According to transition-state theory on rev-vdW-DF2//r2SCAN+rVV10, the reaction Mo(NMe2)4 → C8H23MoN4* + H* (by C-H scission; Mo(NMe2)4 = tetrakis(dimethylamido)molybdenum) at a full inhibitor layer of acetic acid (bound by AcOH → C2H3O2* + ½ H2; 7.4 per nm²) on bare W(110) surface (1.48 nm² cell, gas at 10 Pa) (remark: not checked against measurements; from a constrained structure, not a true saddle; the final products' energy is unknown; the inhibitors move aside, over an unknown barrier; with estimated vibrations) has a log₁₀ of the net reaction rate per surface site (s⁻¹) at 150 °C, side reactions ignored of -59.1, a log₁₀ of the net reaction rate per surface site (s⁻¹) at 250 °C, side reactions ignored of -49.0 and a log₁₀ of the net reaction rate per surface site (s⁻¹) at 350 °C, side reactions ignored of -42.1. According to transition-state theory on rev-vdW-DF2//r2SCAN+rVV10, the reaction [C4H7O2]* + MoCl5 → Cl* + [C4H7O2]MoCl4 at a full inhibitor layer of butanoic acid (bound by nPrCOOH + OH* → C4H7O2* + H2O; 3.4 per nm²), less one molecule per cell, on a-SiO2 with an OH site density of 4.1 sites/nm² (1.45 nm² cell, gas at 10 Pa) (remark: not checked against measurements; one patch of a glass that a learned potential made; the slab has a lower form; with estimated vibrations) has a log₁₀ of the net reaction rate per surface site (s⁻¹) at 250 °C, side reactions ignored of -9.4, a log₁₀ of the net reaction rate per surface site (s⁻¹) at 400 °C, side reactions ignored of -7.4 and a log₁₀ of the net reaction rate per surface site (s⁻¹) at 550 °C, side reactions ignored of -6.2. At the transition-state theory on rev-vdW-DF2//r2SCAN+rVV10 level, the reaction O-H* + Hf(NMe2)4 → O-Hf(NMe2)3* + HNMe2 (Hf(NMe2)4 = tetrakis(dimethylamido)hafnium) at a full inhibitor layer of 2,2,6,6-tetramethyl-3,5-heptanedione (enol) (bound by Hthd + OH* → C11H19O2* + H2O; 1.7 per nm²) on amorphous HfO2 with 6.7 OH per nm² (1.19 nm² cell, gas at 10 Pa) (remark: not checked against measurements; a surface atom is drawn up, over an unknown barrier; an unconfirmed saddle; one patch of a glass that a learned potential made; with estimated vibrations) shows a log₁₀ of the net reaction rate per surface site (s⁻¹) at 150 °C, side reactions ignored of -23.2, a log₁₀ of the net reaction rate per surface site (s⁻¹) at 250 °C, side reactions ignored of -19.8 and a log₁₀ of the net reaction rate per surface site (s⁻¹) at 350 °C, side reactions ignored of -17.5. According to transition-state theory on rev-vdW-DF2//r2SCAN+rVV10, the reaction [CHO2]* + MoCl5 → Cl* + [CHO2]MoCl4 at a full inhibitor layer of HCOOH (bound by HCOOH + NH2* → CHO2* + NH3; 4.3 per nm²), less one molecule per cell, on amorphous Si3N4 with surface densities of 4.3 NH2 and 4.3 NH per nm² (1.16 nm² cell, gas at 10 Pa) (remark: not checked against measurements; an unconfirmed saddle; its edge-sharing tetrahedra may be unusually reactive; one patch of a glass that a learned potential made; the separated products may be too high; the slab has a lower form; with estimated vibrations) has a log₁₀ of the net reaction rate per surface site (s⁻¹) at 250 °C, side reactions ignored of -5.8, a log₁₀ of the net reaction rate per surface site (s⁻¹) at 400 °C, side reactions ignored of -4.6 and a log₁₀ of the net reaction rate per surface site (s⁻¹) at 550 °C, side reactions ignored of -3.9. According to transition-state theory on rev-vdW-DF2//r2SCAN+rVV10, the reaction [C4H10N]* + MoO2Cl2 → Cl* + [C4H10N]MoO2Cl* at a full inhibitor layer of butylamine (bound by BuNH2 → C4H10N* + ½ H2; 5.6 per nm²) on clean TiN(100) (1.78 nm² cell, gas at 10 Pa) (remark: not checked against measurements; from a constrained structure, not a true saddle; the top may be a constrained point on the way into the layer; with estimated vibrations) has a log₁₀ of the net reaction rate per surface site (s⁻¹) at 250 °C, side reactions ignored of -2.4, a log₁₀ of the net reaction rate per surface site (s⁻¹) at 400 °C, side reactions ignored of -1.9 and a log₁₀ of the net reaction rate per surface site (s⁻¹) at 550 °C, side reactions ignored of -1.6. At the transition-state theory on optB88-vdW//r2SCAN+rVV10 level, the reaction [C2H5O]* + Hf(NMe2)4 → NMe2* + [C2H5O]Hf(NMe2)3 (Hf(NMe2)4 = tetrakis(dimethylamido)hafnium) at a full inhibitor layer of ethanol (bound by EtOH → C2H5O* + ½ H2; 5.7 per nm²) on bare Ru(0001) surface (1.57 nm² cell, gas at 10 Pa) (remark: not checked against measurements; from a constrained structure, not a true saddle; the separated products may be too high; the top may be a constrained point on the way into the layer; with estimated vibrations) shows a log₁₀ of the net reaction rate per surface site (s⁻¹) at 150 °C, side reactions ignored of -17.6, a log₁₀ of the net reaction rate per surface site (s⁻¹) at 250 °C, side reactions ignored of -15.5 and a log₁₀ of the net reaction rate per surface site (s⁻¹) at 350 °C, side reactions ignored of -14.0. According to transition-state theory on optB88-vdW//r2SCAN+rVV10, the reaction O-H* + HfI4 → O-HfI3* + HI on a-Al2O3 with an OH site density of 7.2 sites/nm² (1.11 nm² cell, gas at 10 Pa) (remark: r2SCAN+rVV10 missed its lab check on sticking probabilities; a higher saddle may lie on the way; a lower path may exist; includes a surface proton's move; one patch of a glass that a learned potential made; other bonds change too; the slab has a lower form) has a log₁₀ of the net reaction rate per surface site (s⁻¹) at 150 °C, side reactions ignored of 2.8, a log₁₀ of the net reaction rate per surface site (s⁻¹) at 250 °C, side reactions ignored of 3.9, a log₁₀ of the net reaction rate per surface site (s⁻¹) at 350 °C, side reactions ignored of 3.9 and a log₁₀ of the net reaction rate per surface site (s⁻¹) at 450 °C, side reactions ignored of 3.9. According to transition-state theory on rev-vdW-DF2//r2SCAN+rVV10, the reaction C4H10N* → C4H9N + H* at a full inhibitor layer of butylamine (bound by BuNH2 → C4H10N* + ½ H2; 6.1 per nm²) on bare Cu(111) (1.48 nm² cell) (remark: r2SCAN+rVV10 missed its lab check on layers' densities and losses) has a log₁₀ of the net reaction rate per surface site (s⁻¹) at 150 °C, side reactions ignored of 1.8, a log₁₀ of the net reaction rate per surface site (s⁻¹) at 250 °C, side reactions ignored of 4.0, a log₁₀ of the net reaction rate per surface site (s⁻¹) at 350 °C, side reactions ignored of 5.5 and a log₁₀ of the net reaction rate per surface site (s⁻¹) at 450 °C, side reactions ignored of 6.6.